Calculated properties

compound & case & theory & remark & Bader charge of the Hf atom [e] & total Bader charge of the ligands [e] & outward displacement of the Hf atom [Å] & length of the Hf atom's shortest bond to the surface [Å] & number of the Hf atom's remaining bonds to the surface \\
\hline
F-terminated m-HfO$_{2}$($\bar{1}$11) (18.3 F nm⁻²) & top Hf atom (originally bonded to already come out onto the surface, 6.3 Å from its site, and has 6 F) carrying 3 Me2amd (the surface has 3 F fewer; Me2amd = N,N'-dimethylacetamidinate), rebuilt surface, 1.31 nm² simulation cell & r2SCAN+rVV10 & the surface has many rebuilt forms, and lower ones may exist; the surface is metastable, as it has a lower form & 2.65 & -1.61 & 0.07 & 2.18 & 2 \\
amorphous-state HfF$_{4}$ & top Hf atom (originally bonded to 6 F) carrying 3 I (the surface has 3 F fewer), surface unit cell of 1.39 nm² & r2SCAN+rVV10 & a state may be metastable; one site of one small amorphous model & 2.42 & -1.46 & 0.11 & 2.05 & 3 \\
F-terminated m-HfO$_{2}$($\bar{1}$11) (18.3 F nm⁻²) & top Hf atom (originally bonded to already come out onto the surface, 6.3 Å from its site, and has 6 F) carrying 3 Cl (the surface has 3 F fewer), rebuilt surface, 1.31 nm² simulation cell & r2SCAN+rVV10 & the surface has many rebuilt forms, and lower ones may exist; the surface is metastable, as it has a lower form & 2.60 & -1.81 & 0.01 & 2.17 & 3 \\